{"formula": "β-silicon nitride", "case": "carbon–hafnium complex (C(Si)–Hf(Si)), charge 0, atom: C with 3 N at 1.35 to 1.40 Å, part of the defect", "xc": "HSE06 ΔSCF on r2SCAN geometries", "remark": "such values missed their lab check", "C 1s core-level binding energy shift relative to substitutional C on the Si site in charge state 0 [eV]": -0.33}
{"formula": "Si(100)-(2×1), with one Cl on each dimer atom", "case": "C atom (in C8H24N4Zr; bonded to 3 H and N; one of 8 alike) of reacted Zr(NMe2)4 (split into C6H18ClN3Zr (with Cl from the slab, with no bond to the surface) and C2H6N (on Si)), coverage 0.85 per nm²", "xc": "r2SCAN ΔSCF on r2SCAN+rVV10 geometries", "remark": "not checked against measurements; other products may be lower", "C 1s core-level binding-energy shift relative to C bonded to 3 H and N in gaseous Zr(NMe2)4, averaged over 8 such atoms [eV]": 0.12, "initial-state part of the C 1s shift (relative to C bonded to 3 H and N in gaseous Zr(NMe2)4, a mean over 8 such atoms) [eV]": 1.14, "screening contribution to the C 1s CLS vs. C bonded to 3 H and N in gas-phase tetrakis(dimethylamido)zirconium, mean of 8 such atoms [eV]": -1.02}
{"formula": "4H-silicon carbide", "case": "gallium–hydrogen complex (Ga(Si)–H(i)), 4H polytype, charge 0, on the Si site with 4 C at 1.89 to 1.90 Å, atom: C with 3 Si at 1.85 to 1.86 Å and 1 Ga at 1.92 Å, 1.9 Å from the defect", "xc": "r2SCAN ΔSCF", "remark": "such values missed their lab check", "C 1s binding energy shift with respect to the corresponding site in the pristine bulk [eV]": -0.29, "C 1s BE shift referenced to the mean over C sites in the pristine host [eV]": -0.27, "C 1s BE shift due to initial-state effects, relative to the same lattice site in the pristine bulk [eV]": -0.24, "final-state contribution to the C 1s core-level shift relative to the same site in the perfect crystal [eV]": -0.05}
{"formula": "hydroxylated (-111) facet of m-HfO2 bearing 2.3 terminal and 2.3 bridging OH groups plus 2.3 adsorbed H2O per nm²", "case": "C atom (bonded to 2 H, N and C; one of 4 alike) of intact adsorbed Hf(NEtMe)4, at a coverage of 0.76/nm²", "xc": "HSE06 ΔSCF on r2SCAN+rVV10 geometries", "remark": "not checked against measurements; at best metastable, as a reacted form is lower; a bond of the surface opens", "carbon 1s core-electron binding energy shift (ΔCEBE) from C bonded to 2 H, N and C in gaseous tetrakis(ethylmethylamino)hafnium [eV]": -0.81}
{"formula": "bare anatase TiO2(101)", "case": "C atom (bonded to 2 H, C and Al; one of 2 alike) of intact adsorbed AlEt3, coverage 0.86 per nm²", "xc": "HSE06 ΔSCF on r2SCAN+rVV10 geometries", "remark": "not checked against measurements; at best metastable, as a reacted form is lower", "C 1s binding energy minus that of C with bonds to 2 H, C and Al in triethylaluminium vapour [eV]": -1.23}
{"formula": "α-cristobalite SiO2 (101) with a trimethylsiloxy grafting density of 2.4 nm⁻² and a surface OH density of 2.4 nm⁻²", "case": "C atom (in a molecule with no bond to the surface; bonded to H and 2 N; C-N 1.32 to 1.35 Å) of intact adsorbed 1,2,4-triazole, at a coverage of 0.61/nm²", "xc": "r2SCAN ΔSCF on r2SCAN+rVV10 geometries", "remark": "not checked against measurements; one of several forms of this termination", "core-level C 1s binding-energy shift (relative to C bonded to H and 2 N in gaseous triazole, 1.32 and 1.36 Å from its heavy neighbours) [eV]": -0.89, "initial-state part of the C 1s shift (relative to C bonded to H and 2 N in gaseous triazole, 1.32 and 1.36 Å from its heavy neighbours) [eV]": 0.13, "final-state (screening) part of the C 1s shift (relative to C bonded to H and 2 N in gaseous triazole, 1.32 and 1.36 Å from its heavy neighbours) [eV]": -1.02}
{"formula": "hydroxylated (-111) surface of monoclinic ZrO2 with 4.5 bridging OH groups per nm²", "case": "C atom (bonded to 2 H, O and C; one of 3 alike) of intact adsorbed (3-aminopropyl)triethoxysilane, at a coverage of 0.75/nm²", "xc": "r2SCAN ΔSCF on r2SCAN+rVV10 geometries", "remark": "not checked against measurements; a bond of the surface opens", "core-level C 1s binding-energy shift (relative to C bonded to 2 H, O and C in gaseous APTES) [eV]": -0.21, "initial-state part of the C 1s shift (relative to C bonded to 2 H, O and C in gaseous APTES) [eV]": 0.80, "final-state (screening) part of the C 1s shift (relative to C bonded to 2 H, O and C in gaseous APTES) [eV]": -1.01}
{"formula": "clean W(110)", "case": "C atom (bonded to 3 C, and to W of the surface) of intact adsorbed Pt(MeCp)Me3, at a coverage of 0.88/nm²", "xc": "PBEsol ΔSCF on r2SCAN+rVV10 geometries", "remark": "not checked against measurements; partly dissociated, with a bond stretched by over 18%; at best metastable, as a reacted form is lower", "core-level C 1s binding-energy shift (relative to C bonded to 3 C and Pt in gaseous Pt(MeCp)Me3, after adding the adsorbate-free surface's work function) [eV]": -1.00}
{"formula": "clean (100) facet of the cubic polymorph of TaN (distorted structure)", "case": "C atom (bonded to 3 H and C; one of 6 alike) of intact adsorbed W(NtBu)2(NMe2)2, at a coverage of 0.65/nm²", "xc": "r2SCAN ΔSCF on r2SCAN+rVV10 geometries", "remark": "not checked against measurements; the thin slab distorts; the surface is metastable, as it has a lower form; the slab is probably too thin, so it may be 0.4 eV off; at best metastable, as a reacted form is lower; a bond of the surface opens; the hole is probably overscreened in this small cell; a charge-transfer final state, so the main line may lie higher", "core-level C 1s binding-energy shift (relative to C bonded to 3 H and C in gaseous W(NtBu)2(NMe2)2, after adding the adsorbate-free surface's work function) [eV]": -0.62, "final-state (screening) part of the C 1s shift (relative to C bonded to 3 H and C in gaseous W(NtBu)2(NMe2)2, after adding the adsorbate-free surface's work function) [eV]": -1.12}
{"formula": "bare TiN (100) substrate", "case": "C atom (in CH3O; bonded to 3 H and O) of the adsorbed product of the step MeOH → OMe* + H* (MeOH dissociates at a bond to H), at a coverage of 0.86/nm²", "xc": "r2SCAN ΔSCF on r2SCAN+rVV10 geometries", "remark": "not checked against measurements; the program warned about the relaxation's electronic state; the product may have lower forms; the hole is probably overscreened in this small cell", "core-level C 1s binding-energy shift (relative to C bonded to 3 H and O in gaseous MeOH, after adding the adsorbate-free surface's work function) [eV]": -2.94, "final-state (screening) part of the C 1s shift (relative to C bonded to 3 H and O in gaseous MeOH, after adding the adsorbate-free surface's work function) [eV]": -2.40}
{"formula": "SiO2 on a 4H-SiC(11-20) substrate", "case": "C atom (bonded to 1 C at 1.53 Å and 3 Si at 1.94 to 1.99 Å; 1.7 Å from the defect's centre; 5.4 Å into the 4H-SiC from the interface) at a Si vacancy (charge +2; 5.3 Å into the 4H-SiC from the interface) in a stack", "xc": "PBEsol ΔSCF on HSE06 geometries", "remark": "atoms' shifts narrowly missed their lab check; one small model of the interface; atoms move off their sites", "ΔBE (C 1s, same atom, with defect minus without) [eV]": 1.58, "ΔEB^initial(C 1s) vs. the same atom without the defect [eV]": 1.80, "screening part of the defect-induced C 1s core-level shift (same atom, with vs. without the defect) [eV]": -0.22}
{"formula": "hydroxylated bixbyite In2O3(111) surface with 3.4 bridging OH groups per nm²", "case": "C atom (in C9H24HfN3; bonded to 3 H and N; C-N 1.46 Å; one of 2 alike) of the adsorbed product of the step O-H* + Hf(NEtMe)4 → O-Hf(NEtMe)3* + HNEtMe, at a coverage of 0.56/nm²", "xc": "PBEsol ΔSCF on r2SCAN+rVV10 geometries", "remark": "not checked against measurements; the product may have lower forms", "core-level C 1s binding-energy shift relative to C bonded to 3 H and N in gaseous Hf(NEtMe)4, a mean over 4 such atoms [eV]": -0.95}
{"formula": "Si0.5Ge0.5(100), with OH on each dimer's Si and H on its Ge, on alternate sides of the row", "case": "C atom (in C5H8O2; bonded to 3 H and C; one of 2 alike) of reacted acetylacetone (enol) (inserted into a surface Ge-Si bond), coverage 0.82 per nm²", "xc": "r2SCAN ΔSCF on r2SCAN+rVV10 geometries", "remark": "not checked against measurements; one random arrangement of the alloy; other products may be lower", "core-level shift of C 1s with respect to the C bonded to 3 H and C in gaseous acetylacetone, averaged over 2 such atoms [eV]": -2.19, "initial-state part of the C 1s shift (relative to C bonded to 3 H and C in gaseous Hacac, a mean over 2 such atoms) [eV]": -0.30, "final-state (screening) part of the C 1s shift (relative to C bonded to 3 H and C in gaseous Hacac, a mean over 2 such atoms) [eV]": -1.89}
{"formula": "a-Si2N2O terminated by NH2 (1.7 nm⁻²), OH (3.4 nm⁻²) and NH (3.4 nm⁻²)", "case": "C atom (bonded to H, O and C, and to N of the surface) of intact adsorbed MeCHO, at a coverage of 0.85/nm²", "xc": "HSE06 ΔSCF on r2SCAN+rVV10 geometries", "remark": "not checked against measurements; one small patch, and a learned potential made the glass; the surface is metastable, as it has a lower form; at best metastable, as a reacted form is lower", "core-level C 1s binding-energy shift (relative to C bonded to H, O and C in gaseous MeCHO) [eV]": -1.39}
{"formula": "α-Al2O3(1-102) after hydroxylation, with 4.1 OH/nm² in terminal and 4.1 OH/nm² in bridging positions", "case": "C atom (in C2H6Al; bonded to 3 H and Al) of reacted AlMe3 (split into C2H6Al (on Al and O) and CH3 (on Al)), at a coverage of 0.82/nm²", "xc": "HSE06 ΔSCF on r2SCAN+rVV10 geometries", "remark": "not checked against measurements; other products may be lower", "C 1s BE shift from the vapor-phase AlMe3 value for C with bonds to 3 H and Al [eV]": -0.97}
{"formula": "clean Pd(111)", "case": "C atom (in C2H6Al; bonded to 3 H and Al) of the adsorbed product of the step AlMe3 → AlMe2* + Me*, at a coverage of 0.95/nm²", "xc": "r2SCAN ΔSCF on r2SCAN+rVV10 geometries", "remark": "not checked against measurements; the product may have lower forms", "ΔBE(C 1s) vs. C bonded to 3 H and Al in AlMe3(g) (adsorbate-free surface work function added) [eV]": -0.90, "initial-state part of the C 1s shift (relative to C bonded to 3 H and Al in gaseous AlMe3, after adding the adsorbate-free surface's work function) [eV]": 1.12, "final-state (screening) part of the C 1s shift (relative to C bonded to 3 H and Al in gaseous AlMe3, after adding the adsorbate-free surface's work function) [eV]": -2.02}
{"formula": "clean Ta(110)", "case": "C atom (bonded to 2 H, O and C) of intact adsorbed EtOH, at a coverage of 0.81/nm²", "xc": "r2SCAN ΔSCF on r2SCAN+rVV10 geometries", "remark": "not checked against measurements; at best metastable, as a reacted form is lower", "core-level C 1s binding-energy shift (relative to C bonded to 2 H, O and C in gaseous EtOH, after adding the adsorbate-free surface's work function) [eV]": -0.86, "initial-state part of the C 1s shift (relative to C bonded to 2 H, O and C in gaseous EtOH, after adding the adsorbate-free surface's work function) [eV]": 2.09, "final-state (screening) part of the C 1s shift (relative to C bonded to 2 H, O and C in gaseous EtOH, after adding the adsorbate-free surface's work function) [eV]": -2.95}